crystal, case, method, remark, result
gaseous HfF(OH)3⁺, "doublet, cation of: fluorotrihydroxohafnium", ωB97X-D3(BJ), -, zero-point energy 1.088 eV; lowest harmonic vibrational frequency 82 cm⁻¹; highest harmonic frequency 3934 cm⁻¹
gaseous GeH(OMe)2⁻, "singlet, anion of: hydridodimethoxogermanium", ωB97X-D3(BJ), -, zero-point energy 2.432 eV
gaseous NbOBr⁻, "quartet, anion of: bromooxoniobium", ωB97X-D3(BJ), -, zero-point energy 0.080 eV
gaseous PHF2, name: difluorophosphine, ωB97X-D3(BJ), -, zero-point energy 0.399 eV
gaseous InMe(OiPr)⁺, "singlet, cation of: isopropoxo(methyl)indium", ωB97X-D3(BJ), -, zero-point energy 3.660 eV
gaseous Zn(NEtMe)⁺, "triplet, cation of: (ethylmethylamido)zinc", ωB97X-D3(BJ), the ion is at best metastable, zero-point energy 2.953 eV
gaseous CuCp(CO), name: carbonyl(cyclopentadienyl)copper, ωB97X-D3(BJ), -, zero-point energy 2.503 eV
gaseous WOCl4(OH2)⁺, "doublet, cation of: aquatetrachlorooxotungsten", ωB97X-D3(BJ), -, zero-point energy 0.924 eV
gaseous IrBr3⁺, "quartet, cation of: iridium tribromide", ωB97X-D3(BJ), a ground state's spin is unsure, zero-point energy 0.072 eV
gaseous GeCl(OMe), name: chloro(methoxo)germanium, ωB97X-D3(BJ), -, zero-point energy 1.178 eV; lowest harmonic vibrational frequency 20 cm⁻¹; highest harmonic frequency 3144 cm⁻¹
gaseous HfH2F2⁺, "doublet, rearranged, cation of: difluorodihydridohafnium", ωB97X-D3(BJ), -, zero-point energy 0.463 eV; lowest harmonic vibrational frequency 41 cm⁻¹; highest harmonic frequency 4214 cm⁻¹
gaseous GaMe2(SH)⁻, "doublet, anion of: dimethyl(sulfanyl)gallium", ωB97X-D3(BJ), -, zero-point energy 2.155 eV
gaseous Mo(C6H6)(CO)⁺, "doublet, cation of: (benzene)(carbonyl)molybdenum", ωB97X-D3(BJ), -, zero-point energy 3.026 eV
gaseous Te(tBu), name: (tert-butyl)tellurium, ωB97X-D3(BJ), -, zero-point energy 3.307 eV
gaseous ZnEtI, name: ethyliodozinc, ωB97X-D3(BJ), -, zero-point energy 1.791 eV
gaseous SnCl3(OiPr), name: trichloro(isopropoxo)tin, ωB97X-D3(BJ), -, zero-point energy 2.794 eV
gaseous ZrEt, name: ethylzirconium, ωB97X-D3(BJ), a ground state's spin is unsure, zero-point energy 1.695 eV; lowest harmonic vibrational frequency 80 cm⁻¹; highest harmonic frequency 3124 cm⁻¹
gaseous V(NEtMe)4, name: tetrakis(ethylmethylamido)vanadium, ωB97X-D3(BJ), -, zero-point energy 12.100 eV
gaseous Ru(MeCp)⁺, "singlet, cation of: (methylcyclopentadienyl)ruthenium", ωB97X-D3(BJ), -, zero-point energy 3.098 eV
gaseous WI, name: tungsten monoiodide, ωB97X-D3(BJ), -, zero-point energy 0.014 eV; harmonic frequency ωe 219 cm⁻¹
gaseous TiH2Cl2⁺, "doublet, rearranged, cation of: dichlorodihydridotitanium", ωB97X-D3(BJ), -, zero-point energy 0.501 eV; lowest harmonic vibrational frequency 88 cm⁻¹; highest harmonic frequency 4106 cm⁻¹
gaseous BBr3, name: boron tribromide, ωB97X-D3(BJ), -, zero-point energy 0.168 eV
gaseous Se(tBu)Cl⁺, "doublet, cation of: (tert-butyl)chloroselenium", ωB97X-D3(BJ), -, zero-point energy 3.364 eV
gaseous InCl(OtBu)⁺, "singlet, cation of: (tert-butoxo)chloroindium", ωB97X-D3(BJ), the ion is at best metastable, zero-point energy 3.454 eV